- Zr2Ag2Ga3Sn intermetallic (Fmmm): HISS calculated energy gap 0.0 eV
- Cd2Pb2SeTe3 (Fmm2): r²SCAN calculated energy gap 0.9 eV
- Ba5V5O14 (P-3m1), +0.5% biaxial strain in the (0001) plane: r²SCAN net magnetic moment μ 0.3 Bohr magnetons per atom
- Rb2NaBi intermetallic (P6_3/mmc): r2SCAN+D4 calculated direct band gap 0.312 eV